DFT results

* wurtzite GaN (space group P63mc), S on N's site next to a vacancy of N, charge +1, C1 symmetry, local vibrational mode: the highest of 3, in a phonon gap: DFT-r2SCAN fractional contribution of the defect's sulfur atom to the kinetic energy of the mode 0.77, fractional contribution to the mode kinetic energy from a Ga neighbour 2.26 Å away from the S of the defect 0.10, fractional contribution to the mode kinetic energy from a Ga neighbour 2.25 Å away from the S of the defect 0.08, vibration angle of the defect's S atom with respect to the c-axis 28 deg
* α-Al2O3, F–C complex (F_O–C_O), charge -3, C1 symmetry, local vibrational mode: the highest of 2: DFT-r2SCAN fractional contribution of the defect's carbon atom to the kinetic energy of the mode 0.81, mode kinetic energy fraction on Al at 1.89 Å from the defect's C 0.06, mode kinetic energy fraction on Al at 1.91 Å from the defect's C 0.02, vibration angle of the defect's C atom with respect to the c-axis 46 deg
* 2H-WS2, C–C complex (C_S–C_S), 2H polytype, at the measured lattice, charge 0, D3h symmetry, local vibrational mode: the 3rd highest of 5, shared by the defect's C and C, 2-fold degenerate: DFT-r2SCAN fractional contribution of one of the defect's two carbon atoms to the kinetic energy of the mode 0.50, modal KE fraction on the other defect C 0.49
* 4H-SiC (space group #186), O–B complex (O_C–B_Si), 4H polytype, charge 0, Cs symmetry, local vibrational mode: the only one, mostly of atoms other than the defect's B and O, in a phonon gap: DFT-r2SCAN maximum kinetic energy distribution (KED) fraction among the 3 carbon atoms 1.66 Å from the defect's boron 0.17, modal KE fraction (nearby C, higher value of 2) 0.13, kinetic energy fraction of the mode localized on the 2nd largest contributor of the 3 C neighbors at 1.66 Å from the defect B 0.12, squared amplitude of the normalized mass-weighted eigenvector on a nearby C atom (smaller value of 2 such atoms) 0.11, fractional contribution of the defect's boron atom to the kinetic energy of the mode 0.05, fraction of the mode's kinetic energy on a C atom 1.66 Å from the defect's B atom (3rd largest fraction among 3 such atoms) 0.02